Computed values

a-Si3N4 (NH2 areal density = 4.3 nm⁻², NH areal density = 4.3 nm⁻²), etch step (*N)2(*NH)SiF + HF(g) + NH3(g) → (*N)(*NH)SiF2 + *NH + NH3(g) (HF breaking the Si-N back bond (to *N), with NH3 as the proton's relay), reacting Si: initial d(Si-F) = 1.61 Å, d(Si-N) = 1.70, 1.78, 1.82 Å, 1.78 Å bond broken, 1.16 nm² supercell by r²SCAN+rVV10 (remark: its edge-sharing tetrahedra may be unusually reactive; one patch of a glass that a learned potential made; one site of one small amorphous model; other bonds change too; the surface is metastable, as it has a lower form) → ZPE contribution to the overall reaction energy (reactants and products both separated) 0.15 eV